an O vacancy with added H near the interface of HfO2/SiO2 on Si(001) (model 2) (1.0 Å into the amorphous SiO2 from interface 1, the upper (001) face of Si against SiO2) was studied in r²SCAN (remark: one site in one model; one charge is only metastable; the same calculation in HSE06 missed its lab check), where its transition level above valence band of Si (0/-1) equals 1.02 eV.
a Si dangling bond (backed by two O and one Si) with added S near the interface of SiO2 on Si(110) (a-SiO2 side of interface 1, d = 1.4 Å) was studied in HISS (remark: one site in one model; a lower structure may be missing; the passivant also bonds to other atoms; the same calculation in HSE06 missed its lab check), where its transition level above valence band of Si (+1/-1) equals 0.35 eV.
Hf on Si's site near the interface of HfO2 on Si(001) (0.4 Å into the amorphous HfO2 from interface 2, the lower (001) face of Si against HfO2, at a site bonded to 2 O + 2 Si) was studied in HSE06 (remark: one site in one model; includes a wider rearrangement of the stack; this method missed its lab check), where its transition level above valence band of Si (+1/0) equals 0.40 eV, its transition level below conduction band of Si (+1/0) equals 0.73 eV, its transition level above valence band of amorphous HfO2 (+1/0) equals 3.25 eV and its transition level below conduction band of amorphous HfO2 (+1/0) equals 2.30 eV.
a regular Si-Si bond with added NH near the interface of Si4O5N2 on Si(001) (0.1 Å into the amorphous Si4O5N2 from interface 2) was studied in TASK (remark: one site in one model; one charge is only metastable; a lower structure may be missing; the passivant doesn't stay bonded at the defect; the defect moves or rebonds away from this site; the same calculation in HSE06 missed its lab check), where its transition level above valence band of Si (+2/0) equals -0.91 eV and its transition level above valence band of Si (+1/0) equals -1.57 eV.
Within r²SCAN, a Si vacancy near the interface of Si3N4 on Si(111) (3.7 Å into the Si from interface 1, at a site bonded to 4 Si) (remark: one site in one model; one charge is only metastable; the defect moves or rebonds away from this site; the same calculation in HSE06 missed its lab check) is found to have a transition level above valence band of Si (+2/+1) of -0.16 eV, a transition level above valence band of Si (+2/0) of -0.52 eV, a transition level above valence band of Si (+1/0) of -0.89 eV and a transition level above valence band of Si (-1/-2) of 1.17 eV.
an O vacancy near the interface of a Hf0.5Zr0.5O2 and SiO2 bilayer on Si(001), Hf0.5Zr0.5O2 outermost (lower Si(001) face, interface 4 with a-SiO2, site 1.3 Å into the SiO2, bonded to 2 Si) was studied in HISS (remark: one site in one model; one charge is only metastable; the same calculation in HSE06 missed its lab check), where its transition level above valence band of Si (+2/0) equals -0.21 eV and its transition level above valence band of Si (+1/0) equals -0.70 eV.
Within HISS, interstitial H in the Si2N2O/Si(001) interface region (2.7 Å into Si from interface 1, 1 N bond(s) at q = +1, 1 Si bond(s) at q = -1) (remark: one site in one model; a metastable level in HSE06; the same calculation in HSE06 missed its lab check) is found to have a transition level above valence band of Si (0/-1) of 0.97 eV.
interstitial H near the interface of ZrO2/SiO2 on Si(001) (0.7 Å into the amorphous SiO2 from interface 2, the first interface of SiO2 with ZrO2, bonded to 1 O at charge +1, bonded to 2 Zr at charge -1) was studied in r²SCAN (remark: one site in one model; its depth differs with its charge; the same calculation in HSE06 missed its lab check), where its transition level above valence band of Si (+1/-1) equals 0.27 eV.
interstitial H in the Al2O3/Si(001) interface region (0.5 Å into the amorphous Al2O3 from interface 1, the upper (001) face of Si against Al2O3, bonded to 1 O at charge +1, bonded to 1 Al at charge -1) was studied in HSE06 (remark: one site in one model; one charge is only metastable; its rebonding leaves an atom further out short of a bond; its depth differs with its charge; this method missed its lab check), where its transition level above valence band of Si (+1/0) equals 1.14 eV, its transition level below conduction band of Si (+1/0) equals -0.01 eV, its transition level above valence band of amorphous Al2O3 (+1/0) equals 3.37 eV and its transition level below conduction band of amorphous Al2O3 (+1/0) equals 2.07 eV.